Simulation summary

Cu(BF4)F2 [P21/c] by r2SCAN+rVV10 -> bulk modulus 28 GPa
Sr10Mg21Ge15 [I4/m, tetragonal] by LDA -> bulk modulus 48 GPa
Ti2TaZnC2 [P63/mmc, hexagonal] by r²SCAN -> bulk modulus 169 GPa
ordered Hg0.5Cd0.5P2 [Pc, monoclinic] by r2SCAN+rVV10 -> bulk modulus 64 GPa